Calculated properties

r2SCAN meta-GGA run on Ca2ScRh5B2 (P4/mbm) finished: quadrupole coupling size (Sc) = 5.09 MHz, highest NQR line (Sc) = 1.09 MHz, field gradient Vzz (B) = 0.20 ×10²¹ V/m², field gradient's asymmetry (B) = 0.28, quadrupole coupling size (B) = 0.198 MHz, highest NQR line (B) = 0.100 MHz
r²SCAN+rVV10 shifted to the HSE06 gap run on AuSbO4 (Cmmm) finished: calculated onset above band gap = 0.39 eV, onset of direct absorption at 10 per μm = 3.85 eV, direct absorption at 589 nm = 0.00 per μm, efficiency of an ideal solar cell 0.5 μm thick by direct absorption = 4.1 %